Calculated properties

With r²SCAN+rVV10, we obtain for a bilayer of boron phosphide on MoSSe (Se-Mo-S from the bottom) midway between AbA Ba and AbA Cb stacking (site letters run upward, cations lowercase and anions uppercase, layers constrained to equal in-plane lattice constants) (remark: not checked against measurements) an energy relative to AbA Ba stacking of -4.82 meV per unit cell, a perpendicular distance between facing atomic planes of neighbouring layers of 3.487 Å and a ΔV (top vacuum − bottom vacuum) of -573.8 mV.